Calculated properties

According to r²SCAN, the (310) surface of TlPaO3 (space group Pm-3m, no. 221) has a surface energy γ of 0.9 J/m2.
At the r²SCAN level, the (310) surface of CoZn (space group C222_1, no. 20) shows a surface energy γ of 1.8 J/m2.
According to r2SCAN+rVV10, the (11-1) surface of Cd2Sn2SbP3 (space group C2, no. 5) has a surface energy γ of 0.7 J/m2.
According to r²SCAN, the (10-12) surface of TiFe3Si2 (space group P-3m1, no. 164) (NSP calculation) has a surface energy γ of 2.6 J/m2.
According to r2SCAN+rVV10, the (0001) surface of TiSiTe (space group P-3m1, no. 164) has a surface energy γ of 0.2 J/m2.
At the r2SCAN+rVV10 level, the (112) surface of Ba4Bi2Te (space group I-42d, no. 122) shows a surface energy γ of 0.6 J/m2.
According to r2SCAN+rVV10, the (011) surface of TlHg2Cl5 (space group P2_1/m, no. 11) has a surface energy γ of 0.2 J/m2.
At the r²SCAN level, the (11-2) surface of La2ScAlO6 (space group P2_1/c, no. 14) shows a surface energy γ of 1.3 J/m2.
According to r²SCAN, the (213) surface of Zn2GeSiSb4 (space group I-4, no. 82) has a surface energy γ of 0.7 J/m2.
At the r²SCAN level, the (010) surface of CaZnTaN3 (space group Cc, no. 9) shows a surface energy γ of 1.6 J/m2.
At the r2SCAN+rVV10 level, the (110) surface of Cs3In5F12 (space group Im-3m, no. 229) (remark: perhaps lowered by a distortion) shows a surface energy γ of 0.0 J/m2.
According to r²SCAN, the (100) surface of Ag2BiZn2AlTe2O12 (space group I4_1/acd, no. 142) (remark: may be polar) has a surface energy γ of 1.0 J/m2.
At the r²SCAN level, the (11-21) surface of Cr4CN3 (space group P-6m2, no. 187) shows a surface energy γ of 2.1 J/m2.
At the r2SCAN+rVV10 level, the (010) surface of Cd2Se3S (space group Cm) shows a surface energy γ of 0.5 J/m2.
At the r²SCAN level, the (11-20) surface of LuY2Ga3O9 (space group P63cm) shows a surface energy γ of 0.9 J/m2.
According to r2SCAN+D4, the (20-21) surface of GaBCH3F3 (space group P-3m1) (remark: perhaps lowered by a distortion) has a surface energy γ of 0.1 J/m2.
According to r2SCAN+rVV10, the (10-2) surface of Sn8Si4TeSe5S10 (space group P1, no. 1) has a surface energy γ of 0.2 J/m2.
At the r2SCAN+rVV10 level, the (210) surface of NaCl-type SnSe (remark: perhaps lowered by a distortion) shows a surface energy γ of 0.3 J/m2.
At the r²SCAN level, the (01-12) surface of HgHfF6 (space group R-3, no. 148) shows a surface energy γ of 0.3 J/m2.
According to r2SCAN+rVV10, the (010) surface of LiScPt (space group Cmcm, no. 63) (alt. termination) has a surface energy γ of 1.4 J/m2.
According to r²SCAN, the (001) surface of Ba3Sr2Ge2N6 (space group C2/m, no. 12) (remark: perhaps lowered by a distortion) has a surface energy γ of 1.2 J/m2.
According to r2SCAN+rVV10, the (211) surface of Sn4S5 (space group I4/m, no. 87) has a surface energy γ of 0.3 J/m2.
According to r²SCAN, the (001) surface of Zn2SnP2Te (space group I-4m2) has a surface energy γ of 0.6 J/m2.
At the r2SCAN+rVV10 level, the (2-1-13) surface of TiSnCl6 (space group R-3, no. 148) shows a surface energy γ of 0.2 J/m2.